First-principles data

gaseous Pd(PF3)2 by PBE0-D3(BJ) → Pd-P bond distance, center to ligand 2.209 Å, intrinsic atomic orbital charge on the central Pd -0.17 e, q<sub>Bader</sub>(Pd), central atom -0.12 e